Simulation summary

With harmonic transition-state theory on rev-vdW-DF2, we obtain for the decomposition of surface-bound C2H2 to surface-bound CHC and hydrogen adatom on Mo(321) (remark: this method missed its lab check on barriers) a log10 kf(200 °C) in s⁻¹ of 7.3, a log10 kf(300 °C) in s⁻¹ of 8.4, a log10 kf(400 °C) in s⁻¹ of 9.2, a lg(k_rev/s⁻¹) at 300 °C, site-normalised, unit coverages of 4.5 and a log10 of the reaction probability per gas-surface collision at 300 °C of 0.0.
With harmonic transition-state theory on RPBE//rev-vdW-DF2, we obtain for CC(O)CHCO* → CHC(C)O* + CO* on Rh(211) a log10 kf(200 °C) in s⁻¹ of 12.5, a log10 kf(300 °C) in s⁻¹ of 12.8, a log10 kf(400 °C) in s⁻¹ of 13.0 and a lg(k_rev/s⁻¹) at 300 °C, site-normalised, unit coverages of 0.8.
With harmonic transition-state theory on RPBE//rev-vdW-DF2, we obtain for the reaction SiI* + H* → HI* + Si* on Ni-terminated δ-Ni2Si(100) (axes b < a < c) (remark: a bond is so stretched that an adsorbate may be little more than its pieces; a lower path, on which other bonds change too, may exist) a log10(kf/s⁻¹) at 200 °C, per site at unit coverages of 0.1, a log10(kf/s⁻¹) at 300 °C, per site at unit coverages of 2.3 and a log10(kf/s⁻¹) at 400 °C, per site at unit coverages of 3.9.
Calculations on the decomposition of surface-bound CH3NHCH to surface-bound CH3NHC and hydrogen adatom on W(110) with harmonic transition-state theory on RPBE//rev-vdW-DF2 yield a log10 kf(200 °C) in s⁻¹ of 10.8, a log10 kf(300 °C) in s⁻¹ of 11.2, a log10 kf(400 °C) in s⁻¹ of 11.5 and a lg(k_rev/s⁻¹) at 300 °C, site-normalised, unit coverages of 5.1.
Calculations on the surface dissociation step PF2* + * → PF* + F* on Al/Ir-terminated IrAl(110) with harmonic transition-state theory on optB88-vdW//rev-vdW-DF2 (remark: the same calculation in rev-vdW-DF2 missed its lab check on barriers; the saddle has no imaginary mode on a rigid slab; an earlier saddle may be higher) yield a log10 kf(200 °C) in s⁻¹ of 11.6, a log10 kf(300 °C) in s⁻¹ of 11.8 and a log10 kf(400 °C) in s⁻¹ of 12.0.
Calculations on the reaction cyclo[C(CH(CH3)2)CHCHC(CH3)(O)CHCH]* → cyclo[C(C(CH3)2)CHCHC(CH3)(O)CHCH]* + H* on Ru(10-11) with harmonic transition-state theory on optB88-vdW//rev-vdW-DF2 (remark: the same calculation in rev-vdW-DF2 missed its lab check on barriers) yield a log10 kf(200 °C) in s⁻¹ of 10.5, a log10 kf(300 °C) in s⁻¹ of 10.8, a log10 kf(400 °C) in s⁻¹ of 11.1 and a lg(k_rev/s⁻¹) at 300 °C, site-normalised, unit coverages of 7.2.
With harmonic transition-state theory on rev-vdW-DF2, we obtain for decomposition of adsorbed CCCCC to adsorbed CCCC and adsorbed atomic carbon on the Ir(211) surface (remark: this method missed its lab check on barriers) a log10 kf(200 °C) in s⁻¹ of -1.4, a log10 kf(300 °C) in s⁻¹ of 1.1, a log10 kf(400 °C) in s⁻¹ of 2.8 and a lg(k_rev/s⁻¹) at 300 °C, site-normalised, unit coverages of -2.4.
Calculations on MoOBr4(ads) → MoOBr3(ads) + Br(ads) on Si-terminated tetragonal MoSi2(112) with harmonic transition-state theory on r2SCAN+rVV10//rev-vdW-DF2 (remark: the same calculation in rev-vdW-DF2 missed its lab check on barriers; the surface itself rearranges; further bonds break past the saddle) yield a log10 kf(200 °C) in s⁻¹ of 11.1, a log10 kf(300 °C) in s⁻¹ of 11.4 and a log10 kf(400 °C) in s⁻¹ of 11.6.
Calculations on the reaction TiCpCl3* → TiCl3* + (Cp)* on Si-terminated C54-TiSi2(111) with harmonic transition-state theory on rev-vdW-DF2 (remark: this method missed its lab check on barriers; DFT didn't follow the whole path) yield a log10 kf(200 °C) in s⁻¹ of 2.5, a log10 kf(300 °C) in s⁻¹ of 4.1, a log10 kf(400 °C) in s⁻¹ of 5.3 and a log10 of the reaction probability per gas-surface collision at 300 °C of -8.1.
Calculations on the Ti(NH2)F3* fragmentation step giving TiF3* + NH2* on a TiN(100) slab with an N/Ti mixed termination with harmonic transition-state theory on optB88-vdW//rev-vdW-DF2 (remark: the same calculation in rev-vdW-DF2 missed its lab check on barriers) yield a log10 kf(200 °C) in s⁻¹ of -6.1, a log10 kf(300 °C) in s⁻¹ of -2.6, a log10 kf(400 °C) in s⁻¹ of -0.1 and a lg(k_rev/s⁻¹) at 300 °C, site-normalised, unit coverages of 11.1.
Calculations on the decomposition of surface-bound AlHCl2 to surface-bound AlHCl and chlorine adatom on Cu(111) with harmonic transition-state theory on RPBE//rev-vdW-DF2 yield a log10 kf(200 °C) in s⁻¹ of 7.7, a log10 kf(300 °C) in s⁻¹ of 8.6, a log10 kf(400 °C) in s⁻¹ of 9.1, a lg(k_rev/s⁻¹) at 300 °C, site-normalised, unit coverages of 11.8 and a log10 of the reaction probability per gas-surface collision at 300 °C of -2.8.
With harmonic transition-state theory on r2SCAN+rVV10//rev-vdW-DF2, we obtain for the reaction MoN(CO)2* → MoN(CO)* + CO* on Mo/N-terminated β-Mo2N(001) (remark: the same calculation in rev-vdW-DF2 missed its lab check on barriers; the barrier may be far too high, as the path may not begin at the reactant's lowest pose; the saddle is mainly another motion than the bond's breaking) a log10 kf(200 °C) in s⁻¹ of 4.9, a log10 kf(300 °C) in s⁻¹ of 6.2, a log10 kf(400 °C) in s⁻¹ of 7.1 and a lg(k_rev/s⁻¹) at 300 °C, site-normalised, unit coverages of 9.0.
With harmonic transition-state theory on r2SCAN+rVV10//rev-vdW-DF2, we obtain for the reaction AlHBr2* → AlBr2* + H* on Al-terminated γ-TiAl(110) (remark: the same calculation in rev-vdW-DF2 missed its lab check on barriers; the slab's lower magnetic state isn't used) a log10 kf(200 °C) in s⁻¹ of 11.7, a log10 kf(300 °C) in s⁻¹ of 12.0, a log10 kf(400 °C) in s⁻¹ of 12.1, a lg(k_rev/s⁻¹) at 300 °C, site-normalised, unit coverages of 7.5 and a log10 of the reaction probability per gas-surface collision at 300 °C of 0.0.
With harmonic transition-state theory on optB88-vdW//rev-vdW-DF2, we obtain for CH3N(ads) → CH2N(ads) + H(ads) on Si-terminated NiSi2(111) (remark: the same calculation in rev-vdW-DF2 missed its lab check on barriers) a log10 kf(200 °C) in s⁻¹ of 8.2, a log10 kf(300 °C) in s⁻¹ of 9.0, a log10 kf(400 °C) in s⁻¹ of 9.7 and a lg(k_rev/s⁻¹) at 300 °C, site-normalised, unit coverages of 7.0.
With harmonic transition-state theory on rev-vdW-DF2, we obtain for SiHCl2(ads) → SiCl2(ads) + H(ads) on Si-terminated Mo3Si(110) (remark: this method missed its lab check on barriers) a log10 kf(200 °C) in s⁻¹ of 9.1, a log10 kf(300 °C) in s⁻¹ of 9.8, a log10 kf(400 °C) in s⁻¹ of 10.3 and a lg(k_rev/s⁻¹) at 300 °C, site-normalised, unit coverages of 11.5.
Calculations on the surface dissociation step AlClI3* + * → AlClI2* + I* on Al/Ni-terminated NiAl(110) with harmonic transition-state theory on r2SCAN+rVV10//rev-vdW-DF2 (remark: the same calculation in rev-vdW-DF2 missed its lab check on barriers; an adsorbate has partly split; the saddle has no imaginary mode on a rigid slab) yield a log10 kf(200 °C) in s⁻¹ of 12.0, a log10 kf(300 °C) in s⁻¹ of 12.1 and a log10 kf(400 °C) in s⁻¹ of 12.1.
Calculations on the surface dissociation step CH3C* + * → CH2C* + H* on Al/Sc-terminated Al3Sc(111) with harmonic transition-state theory on RPBE//rev-vdW-DF2 yield a log10 kf(200 °C) in s⁻¹ of 7.0, a log10 kf(300 °C) in s⁻¹ of 8.1, a log10 kf(400 °C) in s⁻¹ of 8.9 and a lg(k_rev/s⁻¹) at 300 °C, site-normalised, unit coverages of 6.3.
With harmonic transition-state theory on optB88-vdW//rev-vdW-DF2, we obtain for the reaction CH3CCHC* → CH2CCHC* + H* on Al-terminated θ-CuAl2(001) (remark: the same calculation in rev-vdW-DF2 missed its lab check on barriers; the surface itself rearranges) a log10 kf(200 °C) in s⁻¹ of 3.0, a log10 kf(300 °C) in s⁻¹ of 4.6, a log10 kf(400 °C) in s⁻¹ of 5.7 and a lg(k_rev/s⁻¹) at 300 °C, site-normalised, unit coverages of 8.9.